[HSE06] a-Ge0.15Si0.2As0.25S0.4 (remark: a learned potential made the glass): calculated gap without tail states = 2.27 eV
[r²SCAN+D3] a-Ge0.35As0.24Se0.41 (remark: a learned potential made the glass): calculated gap without tail states = 1.37 eV
[HSE06] amorphous Sb24Ge11.5Ga10S34.9Se19.6 (remark: a learned potential made the glass): calculated gap without tail states = 2.04 eV
[r²SCAN+D3] a-Ge0.22Sb0.19S0.59 (remark: a learned potential made the glass): calculated gap without tail states = 2.02 eV
[HSE06] a-Ga0.15Ge0.29S0.56 (remark: a learned potential made the glass): calculated gap without tail states = 2.63 eV
[HSE06] amorphous As24Ge11.5Sb11S53.5 (remark: a learned potential made the glass): calculated gap without tail states = 2.41 eV
[HSE06] a-Ge0.34Te0.244Se0.416 (remark: a learned potential made the glass): calculated gap without tail states = 1.69 eV
[r²SCAN+D3] a-Ga0.15Ge0.25Si0.2S0.4 (remark: a learned potential made the glass): calculated gap without tail states = 1.73 eV
[r²SCAN+D3] a-Ga–As–Te (10 at.% Ga, 40 at.% As and 50 at.% Te) (remark: a learned potential made the glass): calculated gap without tail states = 1.07 eV
[HSE06] a-Si0.2As0.24Se0.56 (remark: a learned potential made the glass): calculated gap without tail states = 2.50 eV
[HSE06] amorphous Ge25S75 (remark: a learned potential made the glass): calculated gap without tail states = 3.12 eV
[HSE06] a-Ge0.09Si0.06Se0.85 (remark: a learned potential made the glass): calculated gap without tail states = 2.44 eV